Simulation summary

* SnIBr (space group Imma): r2SCAN+rVV10 electron density-of-states effective mass 1.83 m_0, electron effective mass in the lightest direction 0.07 m_0, electron effective mass in the heaviest direction 6.03 m_0, energy separation to the next conduction band at the CBM 0.20 eV, density of states effective mass of holes mdh 0.88 m_0, mh* along the lightest direction 0.10 m_0